| formula | symmetry | method | calculated least direct gap [eV] |
|---|---|---|---|
| CaY2ThTe6 | P21/m | HSE06 hybrid DFT | 1.75 |